ordered Ta2.5Nb0.5Te4 (No. 6)
functional: r²SCAN
heat of formation: -0.4 eV/atom